* reaction Ru(hfac)2(CO)2(g) + SiH(CH3)3(g) → Ru(s) + SiH3OC(CF3)(CHC(CF3)(O))(g) + Hhfac(g) + 3/2 C2H4(g) + 2 CO(g), Hhfac: hexafluoroacetylacetone (enol), hfac: hexafluoroacetylacetonate: r²SCAN+rVV10//rev-vdW-DF2 (remark: this method missed its lab check, putting depositions too far uphill) electronic reaction energy 5.18 eV, reaction free energy with each gas at 1 bar (200 °C) 2.07 eV, reaction free energy with each gas at 1 bar (300 °C) 1.49 eV, reaction free energy with each gas at 1 bar (400 °C) 0.92 eV
* deposition of ZrSi2(s) from ZrI4(g) and 2 Si2H6(g), releasing 2 SiI2(g) and 6 H2(g): rev-vdW-DF2 (remark: this method missed its lab check, putting depositions too far uphill) electronic reaction energy 2.24 eV, reaction free energy with each gas at 1 bar (200 °C) -0.73 eV, reaction free energy with each gas at 1 bar (300 °C) -1.28 eV, reaction free energy with each gas at 1 bar (400 °C) -1.84 eV
* reaction 1/3 Pt(s) + CH3CH2I(g) → 1/3 PtI3(s) + 3/4 C(s) + 5/4 CH4(g): optB88-vdW//rev-vdW-DF2 (remark: not checked against measurements) electronic reaction energy -1.16 eV, reaction free energy with each gas at 1 bar (200 °C) -1.17 eV, reaction free energy with each gas at 1 bar (300 °C) -1.17 eV, reaction free energy with each gas at 1 bar (400 °C) -1.16 eV
* the reaction Cu(P(CH3)3)Cp(g) + 1/3 (CH3)2NNH2(g) → Cu(s) + CpH(g) + P(CH3)3(g) + 1/3 CH3NCH2(g) + 1/6 N2(g): rev-vdW-DF2 (remark: this method missed its lab check, putting depositions too far uphill) electronic reaction energy -0.17 eV, reaction free energy with each gas at 1 bar (200 °C) -1.05 eV, reaction free energy with each gas at 1 bar (300 °C) -1.21 eV, reaction free energy with each gas at 1 bar (400 °C) -1.36 eV
* reaction Zr(CH3O)(MeCp)2(CH3)(g) + 5/2 [AlI3]2(g) + 9/2 H2(g) → ZrAl3(s) + Al(MeCp)(g) + Al(CH3)I2(g) + cyclo[C(CH2)CHCHCHCH](g) + CO(g) + 13 HI(g): rev-vdW-DF2 (remark: this method missed its lab check, putting depositions too far uphill) electronic reaction energy 19.46 eV, reaction free energy with each gas at 1 bar (200 °C) 11.94 eV, reaction free energy with each gas at 1 bar (300 °C) 10.60 eV, reaction free energy with each gas at 1 bar (400 °C) 9.27 eV
* reaction IrF6(g) + Zn(C2H5)2(g) → Ir(s) + Zn(g) + 2 C2H2(g) + 6 HF(g): optB88-vdW//rev-vdW-DF2 (remark: this method missed its lab check, putting depositions too far uphill) electronic reaction energy 0.61 eV, reaction free energy with each gas at 1 bar (200 °C) -4.35 eV, reaction free energy with each gas at 1 bar (300 °C) -5.31 eV, reaction free energy with each gas at 1 bar (400 °C) -6.27 eV
* the reaction TiI4(g) + 3/2 Si3H8(g) → TiSi2(s) + SiI4(g) + 3 H2(g) + 3/2 SiH4(g): optB88-vdW//rev-vdW-DF2 (remark: this method missed its lab check, putting depositions too far uphill) electronic reaction energy 0.02 eV, reaction free energy with each gas at 1 bar (200 °C) -1.31 eV, reaction free energy with each gas at 1 bar (300 °C) -1.56 eV, reaction free energy with each gas at 1 bar (400 °C) -1.80 eV
* reaction Ru(Me-amd)2(CO)2(g) + Al(CH3)3(g) → RuAl(s) + 7/2 C2H4(g) + 4 HCN(g) + 2 CO(g) + 9/2 H2(g), Me-amd: N,N'-dimethylacetamidinate: optB88-vdW//rev-vdW-DF2 (remark: this method missed its lab check, putting depositions too far uphill) electronic reaction energy 9.96 eV, reaction free energy with each gas at 1 bar (200 °C) 0.68 eV, reaction free energy with each gas at 1 bar (300 °C) -0.94 eV, reaction free energy with each gas at 1 bar (400 °C) -2.56 eV